Task: estimate the r2SCAN+U result for CuPdF4 [P21/c].
Answer: average atomic basin volume of copper from Bader analysis 10.3 Å3, average atomic basin volume of palladium from Bader analysis 16.1 Å3 and average atomic basin volume of fluorine from Bader analysis 12.9 Å3

Q: What does r2SCAN give for Rb2TlBiO4 [I-4, no. 82]?
A: The average atomic basin volume of rubidium from Bader analysis is 26.8 Å3, the average atomic basin volume of thallium from Bader analysis is 21.8 Å3, the average atomic basin volume of bismuth from Bader analysis is 23.1 Å3 and the average atomic basin volume of oxygen from Bader analysis is 18.5 Å3.

Q: What does r2SCAN+rVV10 give for SrY2S4 [Fd-3m, no. 227]?
A: The average atomic basin volume of strontium from Bader analysis is 22.0 Å3, the average atomic basin volume of yttrium from Bader analysis is 14.7 Å3 and the average atomic basin volume of sulfur from Bader analysis is 36.3 Å3.

Q: What does r2SCAN give for Sc2Zn16Ga [R3m]?
A: The average atomic basin volume of scandium from Bader analysis is 12.8 Å3, the average atomic basin volume of zinc from Bader analysis is 15.1 Å3 and the average atomic basin volume of gallium from Bader analysis is 17.7 Å3.

Q: What does r2SCAN give for Mg4Pt3Zn [I4/mmm, no. 139]?
A: The average atomic basin volume of magnesium from Bader analysis is 5.3 Å3, the average atomic basin volume of platinum from Bader analysis is 28.5 Å3 and the average atomic basin volume of zinc from Bader analysis is 19.6 Å3.

Task: estimate the r2SCAN result for Zr4CoAl [I422, no. 97].
Answer: average atomic basin volume of zirconium from Bader analysis 19.3 Å3, average atomic basin volume of cobalt from Bader analysis 21.2 Å3 and average atomic basin volume of aluminum from Bader analysis 19.8 Å3

Q: What does r2SCAN give for TlAgPbF6 [P42nm]?
A: The average atomic basin volume of thallium from Bader analysis is 15.7 Å3, the average atomic basin volume of silver from Bader analysis is 20.9 Å3, the average atomic basin volume of lead from Bader analysis is 22.6 Å3 and the average atomic basin volume of fluorine from Bader analysis is 16.8 Å3.

Task: estimate the r2SCAN result for Rh2CuGe [P4/mmm, no. 123].
Answer: average atomic basin volume of rhodium from Bader analysis 15.2 Å3, average atomic basin volume of copper from Bader analysis 10.2 Å3 and average atomic basin volume of germanium from Bader analysis 12.0 Å3

Q: What does r2SCAN give for NiPd4In5 [P4/mmm]?
A: The average atomic basin volume of nickel from Bader analysis is 14.2 Å3, the average atomic basin volume of palladium from Bader analysis is 18.4 Å3 and the average atomic basin volume of indium from Bader analysis is 16.4 Å3.

Q: What does r2SCAN give for In3Ga4Sn4 [Amm2, no. 38]?
A: The average atomic basin volume of indium from Bader analysis is 24.7 Å3, the average atomic basin volume of gallium from Bader analysis is 20.3 Å3 and the average atomic basin volume of tin from Bader analysis is 27.4 Å3.

Q: What does r2SCAN give for Ho3Cu4Si4 [Immm, no. 71]?
A: The average atomic basin volume of holmium from Bader analysis is 15.4 Å3, the average atomic basin volume of copper from Bader analysis is 14.2 Å3 and the average atomic basin volume of silicon from Bader analysis is 19.5 Å3.

Task: estimate the r2SCAN result for VPd4Cu [Pmmm].
Answer: average atomic basin volume of vanadium from Bader analysis 10.2 Å3, average atomic basin volume of palladium from Bader analysis 15.8 Å3 and average atomic basin volume of copper from Bader analysis 11.5 Å3

Task: estimate the r2SCAN result for HfZrFe [C2/m, no. 12].
Answer: average atomic basin volume of hafnium from Bader analysis 19.4 Å3, average atomic basin volume of zirconium from Bader analysis 17.0 Å3 and average atomic basin volume of iron from Bader analysis 19.9 Å3

Task: estimate the r2SCAN result for BaNiSn2Ge [I4mm].
Answer: average atomic basin volume of barium from Bader analysis 25.5 Å3, average atomic basin volume of nickel from Bader analysis 17.3 Å3, average atomic basin volume of tin from Bader analysis 25.5 Å3 and average atomic basin volume of germanium from Bader analysis 24.7 Å3

Task: estimate the r2SCAN result for Ca8Pt2Bi [C2/m, no. 12].
Answer: average atomic basin volume of calcium from Bader analysis 19.0 Å3, average atomic basin volume of platinum from Bader analysis 61.6 Å3 and average atomic basin volume of bismuth from Bader analysis 67.3 Å3

Task: estimate the r2SCAN result for V5Rh4Pt [P4/mmm, no. 123].
Answer: average atomic basin volume of vanadium from Bader analysis 9.9 Å3, average atomic basin volume of rhodium from Bader analysis 16.9 Å3 and average atomic basin volume of platinum from Bader analysis 18.7 Å3

Q: What does r2SCAN+U give for K2NaCeCl6 [P21/c, no. 14]?
A: The average atomic basin volume of potassium from Bader analysis is 22.2 Å3, the average atomic basin volume of sodium from Bader analysis is 9.3 Å3, the average atomic basin volume of cerium from Bader analysis is 19.9 Å3 and the average atomic basin volume of chlorine from Bader analysis is 36.9 Å3.

Q: What does r2SCAN+rVV10 give for SbS2 [P21, no. 4]?
A: The average atomic basin volume of antimony from Bader analysis is 21.8 Å3 and the average atomic basin volume of sulfur from Bader analysis is 25.2 Å3.

Task: estimate the r2SCAN result for Hf6Rh7Al16 [Fm-3m, no. 225].
Answer: average atomic basin volume of hafnium from Bader analysis 16.0 Å3, average atomic basin volume of rhodium from Bader analysis 31.8 Å3 and average atomic basin volume of aluminum from Bader analysis 8.6 Å3

Task: estimate the r2SCAN result for Sr2Cu4InSn3 [P-4m2].
Answer: average atomic basin volume of strontium from Bader analysis 19.5 Å3, average atomic basin volume of copper from Bader analysis 18.7 Å3, average atomic basin volume of indium from Bader analysis 24.2 Å3 and average atomic basin volume of tin from Bader analysis 27.4 Å3

Task: estimate the r2SCAN result for Ca2MgNi4As3 [P-4m2].
Answer: average atomic basin volume of calcium from Bader analysis 13.0 Å3, average atomic basin volume of magnesium from Bader analysis 6.1 Å3, average atomic basin volume of nickel from Bader analysis 16.2 Å3 and average atomic basin volume of arsenic from Bader analysis 21.9 Å3

Task: estimate the r2SCAN result for Ni5IrGa6 [C2/m].
Answer: average atomic basin volume of nickel from Bader analysis 12.0 Å3, average atomic basin volume of iridium from Bader analysis 18.6 Å3 and average atomic basin volume of gallium from Bader analysis 11.5 Å3

Q: What does r2SCAN give for CaLaAg2 [P4/mmm, no. 123]?
A: The average atomic basin volume of calcium from Bader analysis is 15.3 Å3, the average atomic basin volume of lanthanum from Bader analysis is 24.8 Å3 and the average atomic basin volume of silver from Bader analysis is 32.6 Å3.

Task: estimate the r2SCAN+rVV10 result for La6AlSe5 [C2/m].
Answer: average atomic basin volume of lanthanum from Bader analysis 24.2 Å3, average atomic basin volume of aluminum from Bader analysis 36.5 Å3 and average atomic basin volume of selenium from Bader analysis 33.4 Å3